MgHgZnS3 (Imm2), (010) surface, 8.0 Å film
functional: hybrid DFT (HSE06)
mean distance to the nearest neighbour: 2.370 Å
distance between the film's outermost nuclei: 6.362 Å
shortest distance between two atoms: 2.289 Å

Fe4CoAl, thin (110)-oriented layer, t ≈ 8 Å, outermost Al atoms replaced with Sn
functional: DFT (PBEsol)
mean distance to the nearest neighbour: 2.391 Å
height between the outermost atoms: 7.188 Å
distance from a replaced site to the nearest atom of the rest of the film: 2.604 Å

BaAuAgGe2 (I-4m2), (100) surface, 9.1 Å film
functional: DFT (r2SCAN)
mean distance to the nearest neighbour: 2.743 Å
distance between the film's outermost nuclei: 7.241 Å
shortest distance between two atoms: 2.486 Å

Ba2CaB2S6 (C2/m), (100) surface plane, 14.9 Å thick
functional: hybrid DFT (HSE06)
mean distance to the nearest neighbour: 2.151 Å
distance between the film's outermost nuclei: 14.81 Å
shortest distance between two atoms: 1.767 Å

Sr2Ru3O8 (C2/m), (110) surface, 5.4 Å film
functional: DFT (r2SCAN)
mean distance to the nearest neighbour: 1.977 Å
distance between the film's outermost nuclei: 3.945 Å
shortest distance between two atoms: 1.776 Å

SrCaAg3 (Cmcm), (001) surface plane, 9.3 Å thick
functional: DFT (r2SCAN)
mean distance to the nearest neighbour: 2.937 Å
distance between the film's outermost nuclei: 7.177 Å
shortest distance between two atoms: 2.724 Å

CdHgS2 (P3m1), (11-20) surface, 10.4 Å film
functional: DFT (PBEsol)
mean distance to the nearest neighbour: 2.474 Å
distance between the film's outermost nuclei: 8.588 Å
shortest distance between two atoms: 2.389 Å

Cu4Al (P-3m1), (0001) surface plane, 20.3 Å thick
functional: DFT (r2SCAN)
mean distance to the nearest neighbour: 2.531 Å
distance between the film's outermost nuclei: 18.32 Å
shortest distance between two atoms: 2.522 Å

Rh2Cu2Zn3 (R-3m), (0001) surface plane, 12.0 Å thick
functional: DFT (r2SCAN)
mean distance to the nearest neighbour: 2.472 Å
distance between the film's outermost nuclei: 10.69 Å
shortest distance between two atoms: 2.383 Å

double perovskite MgNd2TiO6, (010) surface plane, 8.4 Å thick
functional: DFT (PBEsol)
mean distance to the nearest neighbour: 2.004 Å
distance between the film's outermost nuclei: 7.370 Å
shortest distance between two atoms: 1.829 Å

Ta3WMo (C2/m), (001) surface plane, 11.1 Å thick
functional: DFT (r2SCAN)
mean distance to the nearest neighbour: 2.672 Å
distance between the film's outermost nuclei: 9.971 Å
shortest distance between two atoms: 2.566 Å

ZnIr2Sn2 (P-3m1), (11-20) surface, 8.7 Å film
functional: DFT (r2SCAN)
mean distance to the nearest neighbour: 2.641 Å
distance between the film's outermost nuclei: 6.772 Å
shortest distance between two atoms: 2.576 Å